formula, space group, functional, avg. Im ε_inter for λ from 800 to 2500 nm
orthorhombic AlRu2Sc8, Imm2, r²SCAN, 33
tetragonal AgCu2, I4/mmm, r²SCAN, 7.3
hexagonal SnNi2Sc, P63/mmc, r²SCAN, 26
orthorhombic PdCoSc3, Fmmm, r²SCAN, 36
hexagonal Mn3W2Si, P63/mmc, r²SCAN, 56
tetragonal GaPt12Zr3, P4/mmm, r²SCAN, 23
rhombohedral HfRaAs2, R-3m, r²SCAN+rVV10, 11
hexagonal InNiTm, P-62m, r²SCAN, 28
hexagonal Ti4GeSiN2, P-6m2, r²SCAN, 33
orthorhombic InIr3B2, Pmma, r²SCAN, 27
monoclinic Sn2Pt3Pd2, C2/m, r²SCAN, 30
tetragonal AuCu6Pd, P4/mmm, r²SCAN, 44
trigonal AuCu7Pd4, P-3m1, r²SCAN, 19
monoclinic NiTi2P, P21/m, r²SCAN, 38
orthorhombic Al4Au4Y3, Immm, r²SCAN, 28
trigonal InAg6Ba2, P-3m1, r²SCAN, 34
Sc2ZrPtO, P4/mmm, r²SCAN, 24
orthorhombic Sn2Pd2Sc, Pmmn, r²SCAN, 28
tetragonal Ga2CuIr4Sc, P4/mmm, r²SCAN, 19
rhombohedral Au2Pt3, R-3m, r²SCAN, 44
tetragonal Bi2ZnBa, I4/mmm, r²SCAN+rVV10, 7.1
Yb3Ge8, P-1, r²SCAN, 27
MAB phase Mn2AlB2, Cmmm, r²SCAN, 27
tetragonal Al5Zr3, I4/mmm, r²SCAN, 27